wurtzite GaN (P63mc), Li on Ga's site next to interstitial Li, charge +1, spin 1, about Cs symmetry, nucleus: Ga with 4 N at 1.93 to 1.94 Å, 1.94 Å from the atom with the most spin by HSE06 (remark: the isotropic part lacks core polarization) => principal ⁶⁹Ga hyperfine value (smallest in size) -44.7 MHz, principal ⁶⁹Ga hyperfine value (middle in size) -46.4 MHz, principal ⁶⁹Ga hyperfine value (largest in size) -47.5 MHz